monoclinic Cr2Co4P3 (Pm)
functional: r2SCAN
volume per atom: 11 Å^3/atom

orthorhombic Rb2(NH2)Cl (Pnma)
functional: r²SCAN+rVV10
density: 3.15 g/cm3
decomposition energy ΔEd (compound minus competing phases): 4 meV/atom
energy of cohesion: 3.12 eV atom⁻¹

gray arsenic (R-3m)
functional: LDA
bulk elastic modulus: 61 GPa
lab value: bulk modulus = 59 GPa

hexagonal YCo2Cu3 (P6/mmm), double counting: fixed, bands: pbesol, kelvin: 600
functional: PBEsol+DMFT at 600 K with a fixed double counting, paramagnetic
paramagnetic DMFT band gap: 0.0 eV
m*/m_band (DMFT): 2.00
DMFT Sommerfeld coefficient Cel/T per formula unit: 68.9 mJ/(mol K²)
largest persistent on-site moment along one axis in the paramagnetic DMFT solution: 0.65 Bohr magnetons
largest instantaneous local magnetic moment along one axis from DMFT: 1.50 Bohr magnetons